DFT results

With HSE06@PBE, we obtain for Al$_4$F$_3$N$_3$ (C2) a calculated lowest direct band-gap energy E$_{dir}$ of 4.478 eV. With HSEsol, we obtain for Pb replacing Li (next to 4 Bi and 4 Li) in cubic lithium bismuthide (1 out of 24) a calculated HOMO-LUMO gap of 0.000 eV.